Within r2SCAN, KNb3O6(TeO3)2 [Pbcm, No. 57] is found to have an energy above the convex hull of 0.0 meV per atom, a cohesive energy of the solid of 5.55 eV per atom, a theoretical density of 4.84 g/cm3 and a SOC-corrected formation energy of -2.275 eV per atom.